Calculated properties

DFT-r2SCAN gives neutral Fe_{Hf} (8-fold site) in Hf4FeZn3 (space group P4/mmm, No. 123) (32-atom cell) a density of states within about 0.4 eV of the Fermi level of 0.561 states/eV per atom, a spin polarisation near the Fermi level of 7.17 %, a net spin moment of the cell of 2.092 μB and a largest spin moment on one atom of 1.510 μB.
DFT-PBEsol predicts that a (110)-oriented slab of LuCd (about 13 Å thick, with In for the outermost Cd) has a mean distance to the nearest neighbour of 3.116 Å, a height between the outermost atoms of 10.41 Å and a distance from a replaced site to the nearest atom of the rest of the film of 3.127 Å.